Computed values

Crystal & Symmetry & System & Theory & Remark & Result \\
\hline
NiAl (nickel monoaluminide) & Pm$\bar{3}$m & shear plane (110), shear direction [1$\bar{1}$0], remaining stresses zero & r²SCAN & past the first instability in r2SCAN & E$_{strain}$ at shear strain γ = 49% 298.2 meV per atom; E$_{strain}$ at shear strain γ = 52.5% 354.3 meV per atom; E$_{strain}$ at shear strain γ = 56% 412.6 meV per atom; E$_{strain}$ at shear strain γ = 57.8% 441.9 meV per atom; E$_{strain}$ at shear strain γ = 59.5% 470.3 meV per atom \\
IrAl3 & P63/mmc & Na3As-type structure, in shear on (01-10) along [2-1-10], other stresses relaxed & r²SCAN & - & E$_{strain}$ at shear strain γ = 21% 109.2 meV per atom; E$_{strain}$ at shear strain γ = 21.9% 118.4 meV per atom \\
InP & F-43m & ordered alloy with As on 1 of 8 P sites, neutral In8P7As cell of symmetry F-43m, in shear on (111) along [11-2], other stresses relaxed & r²SCAN & - & E$_{strain}$ at shear strain γ = 21% 74.6 meV per atom; E$_{strain}$ at shear strain γ = 24.5% 97.2 meV per atom; E$_{strain}$ at shear strain γ = 28% 121.5 meV per atom; E$_{strain}$ at shear strain γ = 31.5% 147.3 meV per atom; E$_{strain}$ at shear strain γ = 35% 173.8 meV per atom; E$_{strain}$ at shear strain γ = 38.5% 200.7 meV per atom \\
BaF2 & Fm-3m & fluorite-type structure, in shear on (001) along [100], other stresses relaxed & r²SCAN & past the first instability in r2SCAN & E$_{strain}$ at shear strain γ = 31.5% 163.1 meV per atom; E$_{strain}$ at shear strain γ = 35% 199.8 meV per atom; E$_{strain}$ at shear strain γ = 38.5% 238.2 meV per atom; E$_{strain}$ at shear strain γ = 42% 277.3 meV per atom; E$_{strain}$ at shear strain γ = 45.5% 315.9 meV per atom \\
CdTe (cadmium telluride) & F$\bar{4}$3m & strained along the (100) plane normal, no lateral cell relaxation & r²SCAN & - & stored elastic energy at 1.2% elongation 0.8 meV per atom; stored elastic energy at 3% elongation 5.0 meV per atom; stored elastic energy at 6% elongation 19.4 meV per atom; stored elastic energy at 9% elongation 42.7 meV per atom; stored elastic energy at 12% elongation 74.1 meV per atom; stored elastic energy at 15% elongation 112.8 meV per atom \\
BeO (beryllium oxide) & P6$_{3}$mc & WZ, (10$\bar{1}$0)[$\bar{1}$2$\bar{1}$0] shear loading, other σ$_{ij}$ = 0 & r²SCAN & - & E$_{strain}$ at shear strain γ = 21% 136.9 meV per atom; E$_{strain}$ at shear strain γ = 24.5% 178.2 meV per atom; E$_{strain}$ at shear strain γ = 28% 221.2 meV per atom; E$_{strain}$ at shear strain γ = 31.5% 264.8 meV per atom; E$_{strain}$ at shear strain γ = 35% 307.5 meV per atom \\
ZrN (zirconium nitride) & Fm$\bar{3}$m & strained along the (111) plane normal, no lateral cell relaxation & r²SCAN & past the first instability in r2SCAN & stored elastic energy at 36% elongation 1378.2 meV per atom; stored elastic energy at 39% elongation 1565.4 meV per atom; stored elastic energy at 42% elongation 1757.2 meV per atom; stored elastic energy at 45% elongation 1951.7 meV per atom; stored elastic energy at 48% elongation 2146.6 meV per atom; stored elastic energy at 51% elongation 2339.5 meV per atom \\
GaAs (gallium arsenide) & F$\bar{4}$3m & periodically ordered alloy containing 1 Cd_Ga per 8 Ga lattice sites, Ga$_{7}$CdAs$_{8}$ (F$\bar{4}$3m), uncharged cell, pure shear stress on (111) along [11$\bar{2}$], other stresses zero & r²SCAN & - & E$_{strain}$ at shear strain γ = 1.4% 0.4 meV per atom; E$_{strain}$ at shear strain γ = 3.5% 2.2 meV per atom; E$_{strain}$ at shear strain γ = 7% 8.8 meV per atom; E$_{strain}$ at shear strain γ = 10.5% 19.6 meV per atom; E$_{strain}$ at shear strain γ = 14% 34.5 meV per atom; E$_{strain}$ at shear strain γ = 17.5% 53.1 meV per atom \\
BeTe (beryllium telluride) & F$\bar{4}$3m & tensile loading in the [111] direction, uniaxial stress state & r²SCAN & - & stored elastic energy at 1% elongation 0.8 meV per atom; stored elastic energy at 2.5% elongation 5.2 meV per atom; stored elastic energy at 5% elongation 19.8 meV per atom; stored elastic energy at 7.5% elongation 42.6 meV per atom; stored elastic energy at 10% elongation 71.6 meV per atom; stored elastic energy at 12.5% elongation 104.4 meV per atom \\
TiB2 & P6/mmm & AlB2-type structure, in shear on (0001) along [1-100], other stresses relaxed & r²SCAN & - & E$_{strain}$ at shear strain γ = 1.4% 1.4 meV per atom; E$_{strain}$ at shear strain γ = 3.5% 8.6 meV per atom; E$_{strain}$ at shear strain γ = 7% 34.0 meV per atom; E$_{strain}$ at shear strain γ = 10.5% 75.0 meV per atom; E$_{strain}$ at shear strain γ = 14% 129.6 meV per atom; E$_{strain}$ at shear strain γ = 17.5% 195.4 meV per atom \\
TiSi$_{2}$ (titanium disilicide) & P6$_{2}$22 & C40-type structure, tensile axis [2$\bar{1}$$\bar{1}$0], uniaxial stress state & r²SCAN & - & stored elastic energy at 15% elongation 212.6 meV per atom; stored elastic energy at 17.5% elongation 264.3 meV per atom \\
W & Im-3m & ordered alloy with Mo on 1 of 16 W sites, neutral W15Mo cell of symmetry Pm-3m, in tension along [100], other stresses relaxed & r²SCAN & - & stored elastic energy at 1% elongation 2.1 meV per atom; stored elastic energy at 2.5% elongation 12.6 meV per atom; stored elastic energy at 5% elongation 47.9 meV per atom; stored elastic energy at 7.5% elongation 101.5 meV per atom; stored elastic energy at 10% elongation 168.0 meV per atom; stored elastic energy at 12.5% elongation 239.8 meV per atom \\
PtCoO2 & R-3m & delafossite structure, in shear on (0001) along [01-10], other stresses relaxed & r²SCAN & - & E$_{strain}$ at shear strain γ = 38.5% 458.8 meV per atom; E$_{strain}$ at shear strain γ = 42% 520.1 meV per atom \\
SiO2 & P41212 & α-cristobalite structure, in tension along [001], other stresses relaxed & r²SCAN & past the first instability in r2SCAN & stored elastic energy at 16.2% elongation 55.5 meV per atom; stored elastic energy at 17.5% elongation 66.5 meV per atom; stored elastic energy at 20% elongation 93.4 meV per atom; stored elastic energy at 22.5% elongation 127.0 meV per atom; stored elastic energy at 25% elongation 167.7 meV per atom; stored elastic energy at 27.5% elongation 215.6 meV per atom \\
CoSi (cobalt monosilicide) & P2$_{1}$3 & B20 structure, (001)[110] slip system sheared, remaining stresses relaxed & r²SCAN & - & E$_{strain}$ at shear strain γ = 21% 173.5 meV per atom; E$_{strain}$ at shear strain γ = 24.5% 226.9 meV per atom \\
NbAl$_{3}$ (niobium trialuminide) & I4/mmm & D0₂₂, isotropic in-plane tension of (001), free to relax along the normal & r²SCAN & - & elastic strain energy per atom under a biaxial strain of 12% 350.1 meV per atom; elastic strain energy per atom under a biaxial strain of 14% 447.0 meV per atom; elastic strain energy per atom under a biaxial strain of 16% 543.1 meV per atom \\